Sn₂Si₄C₅Ge (P3m1), neutral H at an interstitial site, supercell size: 36 atoms, reference: pure elements; DFT (LDA) (remark: doubtful: it includes the strain energy of another functional's geometry); formation energy: 0.26 eV
YSc₄N₅ (Immm), neutral N vacancy defect (site 2 of 3), supercell size: 30 atoms, reference: pure elements; PET-MAD-S 1.6+D3(BJ) (machine-learned potential); formation energy: 4.50 eV
Ga₄AlP₃As₂ (Cm), neutral P vacancy defect (next to 2 Al and 2 Ga), supercell size: 30 atoms, reference: pure elements; DFT-PBE; formation energy: 3.72 eV
ordered MoS₁.₅Se₀.₅ (P-3m1), neutral Mo vacancy defect (next to 6 S), supercell size: 36 atoms, reference: pure elements; PET-OMat-S (machine-learned potential) (remark: doubtful: it includes the strain energy of another functional's geometry); formation energy: 5.99 eV
beta-Nb₂N, neutral N vacancy defect (site 1 of 2), 27-atom host supercell, N-rich regime; DFT (LDA) (remark: doubtful: it includes the strain energy of another functional's geometry); formation energy: 4.75 eV
W₂Mo₂S₇Se (P3m1), neutral W vacancy defect (next to 3 S and 3 Se), supercell size: 36 atoms, reference: pure elements; r2SCAN+D3(BJ); formation energy: 5.55 eV
TaNb6P7 (P-6m2), neutral P vacancy (site 4 of 4), 42-atom cell, from the pure elements; SevenNet-0 (machine-learned potential); formation energy: 2.79 eV
orthorhombic PtSi, neutral Pt vacancy defect, 32-atom host supercell, Pt-rich regime; PET-MAD-S 1.6 (machine-learned potential); formation energy: 2.00 eV
GaSnTe₂ (P4/mmm), neutral Ga vacancy defect, supercell size: 32 atoms, reference: pure elements; DFT-r2SCAN (remark: doubtful); formation energy: 0.19 eV
SnGe15 (P3m1), neutral Ge vacancy (site 1 of 15), 48-atom cell, Sn-rich; SevenNet-l3i5 (machine-learned potential); formation energy: 1.40 eV
cubic perovskite BaSnO₃, neutral Sn vacancy defect, supercell size: 40 atoms, reference: pure elements; rSCAN (remark: doubtful: it includes the strain energy of another functional's geometry); formation energy: 11.45 eV
PtNi₃Al₄ (P4/mmm), neutral Pt antisite on the Al site (13-fold site), supercell size: 32 atoms, reference: pure elements; DFT-PBEsol; formation energy: 0.82 eV
Ga4PN3 (P-43m), neutral N-on-P antisite, 64-atom cell, from the pure elements; DFT-PBE (remark: doubtful: it includes the strain energy of another functional's geometry); formation energy: -2.09 eV
Ga₂NAs (P3m1), neutral Ga vacancy defect (4-fold site), supercell size: 36 atoms, reference: pure elements; PET-OMat-S (machine-learned potential); formation energy: 0.94 eV
Zr₃W₂Si₃ (P6₃/mcm), neutral W antisite on the Zr site, supercell size: 32 atoms, reference: pure elements; revPBE (remark: doubtful: it includes the strain energy of another functional's geometry); formation energy: 1.57 eV
ordered W₀.₃₇₅Mo₀.₆₂₅ (Pmmm), neutral W vacancy defect (next to 6 Mo and 2 W), 32-atom host supercell, W-rich regime; DFT-r2SCAN (remark: doubtful: it includes the strain energy of another functional's geometry); formation energy: 3.46 eV
TiNbRu₂ (Fm-3m), neutral Nb vacancy defect, supercell size: 32 atoms, reference: pure elements; PW91 (remark: doubtful: it includes the strain energy of another functional's geometry); formation energy: 0.88 eV
Sr₄Bi₃ (I-43d), neutral Sr vacancy defect, 28-atom host supercell, Sr-rich regime; BLYP; formation energy: 2.99 eV
Ba₂ZrHfO₆ (P4/mmm), neutral O vacancy defect (next to 2 Hf), supercell size: 30 atoms, reference: pure elements; DFT-PBEsol; formation energy: 6.76 eV
calcite-type GaBO3 (R-3c), neutral B-on-Ga antisite, 40-atom cell, from the pure elements; PET-OMat-S (machine-learned potential); formation energy: 1.28 eV
NbCo₂SbS₂ (Pmn2₁), neutral Sb vacancy defect, supercell size: 24 atoms, reference: pure elements; DFT-PBEsol; formation energy: 2.25 eV
ordered Hg₀.₅Zn₀.₅Te (P6₃mc), neutral Zn vacancy defect, supercell size: 32 atoms, reference: pure elements; optB88-vdW (remark: doubtful: it includes the strain energy of another functional's geometry); formation energy: 1.36 eV
zinc-blende AlAs (F-43m), neutral Al vacancy, 32-atom cell, Al-rich; PBE+D3(BJ) (remark: doubtful: it includes the strain energy of another functional's geometry); formation energy: 4.18 eV
WMoSe₂Te₂ (P-6m2), neutral Se vacancy defect, 24-atom supercell, -0.75% in-plane biaxial strain, (0001)-oriented in the ordered crystal's frame, pure-element reservoirs; vdW-DF (remark: doubtful: it includes the strain energy of another functional's geometry); formation energy: 2.61 eV
sillimanite (Al2SiO5) (Pnma), neutral Si-on-Al antisite (6-fold site), 32-atom cell, from the pure elements; LAK (remark: doubtful: it includes the strain energy of another functional's geometry); formation energy: 6.22 eV
FeB-type HfSi (Pnma), neutral O at an interstitial site, 32-atom host supercell, Si-rich regime; DFT-PBEsol; formation energy: -1.82 eV
HfZrSe₃Te (P3m1), neutral Hf vacancy defect, supercell size: 24 atoms, reference: pure elements; PET-OMAD-S (machine-learned potential) (remark: doubtful: it includes the strain energy of another functional's geometry); formation energy: 4.71 eV
TlAlSSe (R3m), neutral S vacancy defect, supercell size: 28 atoms, reference: pure elements; DFT-PBEsol; formation energy: 2.36 eV
CdZn₅S₄Se₂ (P3m1), neutral Se antisite on the Zn site (site 5 of 5), supercell size: 36 atoms, reference: pure elements; DFT-PBE; formation energy: 3.43 eV
ordered Sn₀.₃₇₅Ge₀.₆₂₅ (P-43m), neutral Sn vacancy defect, 32-atom host supercell, Ge-rich regime; DFT-PBE (remark: doubtful: it includes the strain energy of another functional's geometry); formation energy: 1.55 eV
B₃AlP₄ (P-4m2), neutral P antisite on the B site (site 2 of 2), supercell size: 32 atoms, reference: pure elements; PBEsol+D3(BJ) (remark: doubtful: it includes the strain energy of another functional's geometry); formation energy: 2.10 eV
HfNbAlC (P-3m1), neutral C vacancy defect (next to 6 Nb), supercell size: 32 atoms, reference: pure elements; DFT-r2SCAN; formation energy: 3.30 eV